Calculations on the reaction O-Si(OEt)3* + NH2 → O-Si(OEt)2(OCHMe)* + NH3 (hydrogen abstraction by a radical; following O-H* + Si(OEt)4 → O-Si(OEt)3* + EtOH; the grafted Si is bonded to one O of the surface) on SiO2(101) (α-cristobalite, 4.9 single silanols/nm²) (1.63 nm² cell) with transition-state theory on HSE06-D3(BJ)//r²SCAN+rVV10 (remark: not checked against measurements; depends by tenths of an eV on whether the radical is hydrogen-bonded; depends on whether the radical takes a hydrogen bond) yield a log10 of the barrier-crossing rate in s⁻¹ per vacant site from the gas phase at 100 °C and 1 Torr of 2.1, a log10 of the barrier-crossing rate in s⁻¹ per vacant site from the gas phase at 200 °C and 1 Torr of 2.3, a log10 of the barrier-crossing rate in s⁻¹ per vacant site from the gas phase at 300 °C and 1 Torr of 2.5, a log10 of the barrier-crossing rate in s⁻¹ per vacant site from the gas phase at 400 °C and 1 Torr of 2.6, a log10(k/s⁻¹) from the adsorbed state at 100 °C of 8.6 and a log10(k/s⁻¹) from the adsorbed state at 200 °C of 9.0. With DD-r²SCAN, we obtain for an oxygen vacancy defect paired with a substitutional yttrium impurity at the hafnium site in HfO2 in Pca21 (in its lowest form at each charge) (remark: the supercell may bias an open shell's anisotropy; not checked against measurements) a rate of change of formation energy with (001) in-plane biaxial tensile strain at charge 0 of -60 meV/% and a dE_f/dε (uniaxial stress ∥ [100], tensile ε > 0, q = 0) of -18 meV/%.